- LaCoAl6 (P4/mmm), Ge substituting for Al (5-fold site), 1 in 24: r2SCAN energy of substitution -0.7 eV